{"compound": "RbHoS2 (11-20)", "space_group": "R-3m", "system": "thickness t = 4.0 Å", "method": "DFT (PBEsol)", "remark": "not the ground state", "max. atomic spin moment ms [μ_B]": 3.812}
{"compound": "HfCo6Ga5 (010)", "space_group": "Cmmm", "system": "thickness t = 18.3 Å", "method": "DFT (r2SCAN)", "magnetization M [Bohr magnetons per atom]": 0.35}
{"compound": "Ni6CuAgAl4", "space_group": "I4/mmm", "method": "DFT (r2SCAN)", "electronic density of states near the Fermi level (within about 0.4 eV) [states/eV per atom]": 0.464, "G_VRH [GPa]": 61.56, "VRH Young's modulus [GPa]": 164.9, "mixing energy relative to Ni3CuAl2 and Ni3AgAl2 in the P4/mmm structure [meV per atom]": 22.31, "ν_VRH": 0.340, "vL (polycrystal) [km/s]": 5.881}
{"compound": "SnGe3 (11-20)", "space_group": "R-3", "system": "thickness t = 10.3 Å", "method": "DFT (r2SCAN)", "surface formation energy [J m-2]": 0.70}
{"compound": "LaYMg4Cd2", "space_group": "P4/mmm", "method": "r2SCAN+D3(BJ)", "electronic density of states near the Fermi level (within about 0.4 eV) [states/eV per atom]": 0.392, "mixing energy relative to LaYCd6 and LaYMg6 in the P4/mmm structure [meV per atom]": 17.81}
{"compound": "beta-Ti3Au", "space_group": "Pm-3n", "method": "mBEEF", "electronic density of states near the Fermi level (within about 0.4 eV) [states/eV per atom]": 1.008}
{"compound": "Zr2Sn (001)", "space_group": "Pnma", "system": "thickness t = 9.1 Å", "method": "r2SCAN+SOC", "work function φ [eV]": 3.24}
{"compound": "alpha-cristobalite germania", "system": "Cd_Ge defect, 6.25% Cd-doped", "method": "DFT (PBEsol)", "cell length a [Å]": 4.964, "unit-cell edge length c [Å]": 7.301, "⟨dNN⟩ (dopant site, 4-fold coordination) [Å]": 2.064, "relative change in volume per atom [%]": 0.782}
{"compound": "NiAlS2 (110)", "space_group": "I-42d", "system": "thickness t = 7.3 Å", "method": "HSEsol", "max. atomic spin moment ms [μ_B]": 0.973}
{"compound": "Rb4PtAs2 (11-20)", "space_group": "R-3m", "system": "thickness t = 14.5 Å", "method": "hybrid DFT (HSE06)", "remark": "doubtful: it includes the strain energy of another functional's geometry", "surface formation energy [J m-2]": 0.24}
{"compound": "Nb3Cr", "space_group": "Fm-3m", "system": "Nb_Cr[0] defect, cell size N_atoms = 32", "method": "DFT (r2SCAN)", "average outward displacement of the defect's nearest neighbors [Å]": 0.062, "max. displacement of host atoms [Å]": 0.062}
{"compound": "Sr2Pd2Ag (100)", "space_group": "P4/mbm", "system": "thickness t = 7.4 Å", "method": "DFT (PBEsol)", "remark": "doubtful", "electronic density of states near the Fermi level (within about 0.2 eV) [states/eV per atom]": 0.340}